Simulation summary

CuGaSnS₄ (I4̄, #82), (100) face, terminated by a half-occupied layer of S, with a half-occupied layer of S and CuGaSn beneath | r²SCAN | perpendicular relaxation of the outermost sulfur atoms away from the slab's central plane: -0.08 Å
Zn₄InGaO₇ (P6₃/mmc, #194), (101̄0) face, Zn₂GaO₄-terminated, with Zn₄In₂O₆ beneath | r²SCAN | perpendicular relaxation of the outermost zinc atoms away from the slab's central plane: -0.41 Å | perpendicular relaxation of the outermost gallium atoms away from the slab's central plane: -0.08 Å
SrZnSb2 (Pnma), (001) surface, ending in SrZnSb2 over SrZnSb2 | r2SCAN+rVV10 | perpendicular relaxation of the outermost strontium atoms away from the slab's central plane: -0.24 Å | perpendicular relaxation of the outermost zinc atoms away from the slab's central plane: -0.61 Å
Sc₄PSe₂S (P2/m, #10), (111) face, Sc₄PSe₂S-terminated, with Sc₄PSe₂S beneath | r²SCAN | perpendicular relaxation of the outermost selenium atoms away from the slab's central plane: 0.16 Å | perpendicular relaxation of the outermost phosphorus atoms away from the slab's central plane: 0.14 Å | perpendicular relaxation of the outermost sulfur atoms away from the slab's central plane: 0.08 Å